1. polar o-HfO2 with 3.12% of the cations replaced by Sr and 1.56% of the O sites left vacant as compensation, (111) film, +3% biaxial strain, Hf31SrO63 SQS cell, homogeneous polarization switching with polar and spacer layers interchanged: r²SCAN+rVV10 volume per cation site at the transition state 35.71 Å³, calculated Eg (at the transition state) 4.34 eV
2. cation–anion codoped Pca2₁ ZrO2 (Y on 12.5% of cation sites, F on 6.25% of anion sites), stress-free, Zr28Y4O60F4 SQS supercell, one configuration: r²SCAN+rVV10 V per cation 34.69 Å³, mean polar displacement of the anions from their fluorite sites 0.278 Å
3. polar o-Hf0.5Zr0.5O2 with 6.25% of the cations replaced by La and 1.56% of the O sites left vacant as compensation, (111)-oriented film at +2% biaxial strain, single Hf15Zr15La2O63 special quasirandom structure, lowest unconstrained polarization-switching path found for 32 formula units: r²SCAN+rVV10 volume per cation site at the transition state 34.73 Å³, calculated Eg (at the transition state) 4.11 eV
4. tetragonal (P42/nmc) HfO2:Ba with Ba at a cation-site fraction of 3.12% and compensating V_O at an O-site fraction of 1.56%, in-plane lattice fixed to the polar phase's (111) plane at -3% biaxial strain, most stable orientation of this phase, one Hf31BaO63 special quasirandom structure: r²SCAN+rVV10 (remark: the tetragonal cell is distorted, and is tetragonal only on average) V per cation 32.86 Å³, mean of the two in-plane normal stresses (positive in tension) -7.5 GPa
5. polar o-ZrO2 with 3.12% of the cations replaced by Zn and 1.56% of the O sites left vacant as compensation, (001)-oriented film at -2% biaxial strain, single Zr31ZnO63 special quasirandom structure: r²SCAN+rVV10 V per cation 33.00 Å³, mean polar displacement of the anions from their fluorite sites 0.293 Å, mean of the two in-plane normal stresses (positive in tension) -9.2 GPa
6. wz-AlN with a cation-site La concentration of 8.33%, (0001)-oriented film at +1% biaxial strain, single Al44La4N48 special quasirandom structure, lowest unconstrained polarization-switching path found for 48 formula units: r²SCAN+rVV10 volume per cation site at the transition state 22.98 Å³, c/a (TS) 1.602, calculated Eg (at the transition state) 3.00 eV
7. nonpolar orthorhombic Pbcn polymorph of HfO2 at an Nd cation fraction of 6.25% and a compensating O-vacancy site fraction of 1.56%, stress-free, Hf30Nd2O63 SQS supercell, one configuration: r²SCAN+rVV10 V per cation 36.54 Å³
8. wz-Al0.75Sc0.25N with a cation-site La concentration of 8.33%, (0001)-oriented film at +3% biaxial strain, single Al32Sc12La4N48 special quasirandom structure, lowest unconstrained polarization-switching path found for 48 formula units: r²SCAN+rVV10 volume per cation site at the transition state 24.35 Å³, c/a (TS) 1.443, calculated Eg (at the transition state) 2.76 eV
9. HfO2:Al (6.25 cat%) in the monoclinic P21/c phase with compensating V_O on 1.56% of sites, in-plane lattice fixed to the polar phase's (001) plane at -1% biaxial strain, most stable orientation of this phase, one Hf30Al2O63 special quasirandom structure: r²SCAN+rVV10 V per cation 33.42 Å³, mean of the two in-plane normal stresses (positive in tension) -4.3 GPa
10. Al–Si co-doped polar o-phase Hf0.5Zr0.5O2 (Pca2_1) with Al on 12.5% and Si on 6.25% of cation sites, compensated by vacancies on 3.12% of O sites, stress-free, Hf13Zr13Al4Si2O62 SQS supercell, one configuration: r²SCAN+rVV10 (remark: the polar phase is strongly distorted) V per cation 32.63 Å³, mean polar displacement of the anions from their fluorite sites 0.162 Å
11. layered hexagonal GaN alloyed with La (33.3% of the cation sublattice), flat layers imposed, 0% biaxial strain relative to the wurtzite phase's (0001) plane, one Ga32La16N48 SQS cell: r²SCAN+rVV10 V per cation 30.59 Å³, c/a axial ratio 1.749, mean of the two in-plane normal stresses (positive in tension) -0.8 GPa
12. antipolar orthorhombic (Pbca) ZrO2 doped with 6.25 cat.% Ti, in-plane lattice fixed to the polar phase's (111) plane at 0% biaxial strain, most stable orientation of this phase, one Zr30Ti2O64 special quasirandom structure: r²SCAN+rVV10 V per cation 33.42 Å³, mean of the two in-plane normal stresses (positive in tension) 1.5 GPa
13. tetragonal (P42/nmc) HfO2:Ca with Ca at a cation-site fraction of 6.25% and compensating V_O at an O-site fraction of 3.12%, in-plane lattice fixed to the polar phase's (001) plane at -2% biaxial strain, most stable orientation of this phase, one Hf30Ca2O62 special quasirandom structure: r²SCAN+rVV10 (remark: the tetragonal cell is distorted, and is tetragonal only on average) V per cation 32.52 Å³, mean of the two in-plane normal stresses (positive in tension) -8.1 GPa
14. ZrO2 in the polar orthorhombic Pca2_1 phase, (111) thin film, +2% biaxial misfit strain, collective polarization reversal with O²⁻ moving across the cation layers, via space group Pbcm: r²SCAN+rVV10 volume per cation site at the transition state 34.05 Å³, calculated Eg (at the transition state) 4.46 eV
15. Sc/Ta co-doped orthorhombic Pbcn ZrO2 with 6.25% Sc and 6.25% Ta on the cation sites, stress-free, Zr28Sc2Ta2O64 SQS supercell, one configuration: r²SCAN+rVV10 V per cation 36.45 Å³
16. ZrO2:Al (6.25 cat%) in the monoclinic P21/c phase with compensating V_O on 1.56% of sites, in-plane lattice fixed to the polar phase's (001) plane at -1% biaxial strain, most stable orientation of this phase, one Zr30Al2O63 special quasirandom structure: r²SCAN+rVV10 V per cation 34.21 Å³, mean of the two in-plane normal stresses (positive in tension) -4.2 GPa